## MnPt4 (C2/m)
r2SCAN results
V/N: 15.1 A^3/atom